Q: What does revPBE+D3(BJ) give for a neutral antimony vacancy (V(Sb)) (site 3 of 3) in BiSb3Se2Te4 in Cm, No. 8 (simulation box of 30 atoms) (remark: doubtful)?
A: The M_tot per cell is 0.402 μB and the maximum spin magnetic moment on a single atom is 0.027 μB.

Task: estimate the TPSS result for LaLuY2O6 in Cm, No. 8 (remark: doubtful: it includes the strain energy of another functional's geometry).
Answer: mixing enthalpy with respect to C2/m LaYO3 and C2/m LuYO3 8.428 meV/atom

Task: estimate the r²SCAN+D3(BJ) result for a 2D form of In2SbI in P6_3mc, No. 186 (1L nanosheet).
Answer: computed minimum direct energy gap 1.175 eV

Q: What does SevenNet-l3i5 (machine-learned potential) give for Sc2InAlGaN5 in C2/m, No. 12?
A: The bulk modulus K is 200 GPa.